Simulation summary

We ran r2SCAN+rVV10 shifted to the HSE06 gap on K2SmTmTe4 (space group P2/m) and found that its refractive index at long wavelengths is 2.51, its electronic permittivity is 6.29, its refractive index at 589 nm is 2.82, its birefringence at long wavelengths is 0.181, its birefringence at 589 nm is 0.335 and its onset of direct absorption at 1 per μm is 2.74 eV.